Computed values

ordered Cd0.75Zn0.25Se [Pm, no. 6], neutral cadmium vacancy (V_Cd) (site 3 of 3), 32-atom supercell, referenced to the pure elements by r2SCAN -> formation energy 3.77 eV
Zr2Ta2AlC3 [P3m1, no. 156], neutral aluminum vacancy (V_Al) (next to 6 Al and 6 Zr), 48-atom supercell, referenced to the pure elements by r2SCAN -> formation energy 3.18 eV
ZrNbGe2Sb2 [P4mm, no. 99], neutral niobium antisite on the zirconium site (Nb_Zr), 24-atom supercell, referenced to the pure elements by TPSS (remark: doubtful: it includes the strain energy of another functional's geometry) -> formation energy 0.91 eV
PbBAsO5 [P3_1, no. 144], neutral interstitial boron (B_i), 24-atom supercell, referenced to the pure elements by LAK (remark: doubtful: it includes the strain energy of another functional's geometry) -> formation energy -0.74 eV
In3Al3N4P2 [P1, no. 1], neutral aluminum vacancy (V_Al) (site 2 of 3), 24-atom supercell, referenced to the pure elements by MACE-MPA-0 (machine-learned potential) -> formation energy 3.24 eV
LaPdAuSn2 [P4/nmm, no. 129], neutral tin antisite on the palladium site (Sn_Pd), 30-atom supercell, referenced to the pure elements by r2SCAN+SOC (remark: doubtful: it includes the strain energy of another functional's geometry) -> formation energy 1.81 eV
Sc8As3Te3Se [R-3m, no. 166], neutral interstitial tellurium (Te_i), 30-atom supercell, referenced to the pure elements by LDA (remark: doubtful: it includes the strain energy of another functional's geometry) -> formation energy -3.73 eV
SrCaRu2Ge2 [P4mm], neutral Ca vacancy, 24-atom cell, from the pure elements by optB88-vdW (remark: doubtful: it includes the strain energy of another functional's geometry) -> formation energy 2.66 eV
ordered GaTe0.5Se0.5, neutral tellurium vacancy (V_Te) in a sheet, 32-atom supercell, referenced to the pure elements by r2SCAN+D3(BJ) (remark: doubtful: it includes the strain energy of another functional's geometry) -> formation energy 2.56 eV
CrMn2C [Cmcm, no. 63], neutral carbon vacancy (V_C), 24-atom supercell, referenced to the pure elements by revTPSS (remark: doubtful: it includes the strain energy of another functional's geometry) -> formation energy 1.09 eV
V5B2C [I4/mcm], neutral C-on-B antisite, 32-atom cell, from the pure elements by r2SCAN -> formation energy 0.12 eV
ScRu2P2 [I4/mmm, no. 139], neutral interstitial argon atom (Ar_i), 25-atom supercell, referenced to the pure elements by PBEsol -> formation energy 8.55 eV